[PBEsol] CaSc2Sn2 in P4mm: crystal density = 3.597 g cm⁻³, avg. NN distance r_NN = 2.875 Å, unit-cell parameter a = 4.941 Å, c-axis length = 6.948 Å, average distance from the Sn site to its first coordination shell = 2.893 Å